Calculations on the (010) surface of NaAg3Bi2Ni4V6O24 (C2/c) with r²SCAN+U (remark: may be polar) yield an E_surf of 0.86 J/m2.
Calculations on the (110) surface of Sr4As2O (I4/mmm) with r²SCAN+rVV10 yield an E_surf of 0.75 J/m2.
Calculations on the (311) surface plane of double perovskite RuErBa2O6 with r2SCAN (remark: may be polar) yield an E_surf of 1.45 J/m2.
Calculations on the (221) surface plane of tetragonal AlGa2Hf (P4/mmm) with r2SCAN yield an E_surf of 1.06 J/m2.
With PBEsol, we obtain for the (11-20) surface plane of hexagonal Pt4ThSi (P6/mmm) an E_surf of 1.62 J/m2.
With r2SCAN, we obtain for the (011) surface plane of orthorhombic NaAlC2N4 (Pnnm) an E_surf of 0.31 J/m2.
With r2SCAN, we obtain for the (10-17) surface plane of rhombohedral LaBaSbTe (R3m) an E_surf of 0.56 J/m2.
Calculations on the (310) surface plane of cubic ordered GaSb0.25As0.75 (P-43m) with r²SCAN+rVV10 yield an E_surf of 0.90 J/m2.
Calculations on the (001) surface plane of orthorhombic In6Cu2O5Br5 (Pmmn) with r2SCAN yield an E_surf of 0.03 J/m2.
With r2SCAN, we obtain for the (101) surface plane of monoclinic IrRhLa2O6 (C2/m) an E_surf of 1.43 J/m2.
With r2SCAN, we obtain for the (201) surface plane of tetragonal BiTlLiNa (P4/nmm) (remark: perhaps lowered by a distortion) an E_surf of 0.36 J/m2.
Calculations on the (102) surface plane of monoclinic BiPbTe2I (P21/m) with r²SCAN+rVV10 yield an E_surf of 0.26 J/m2.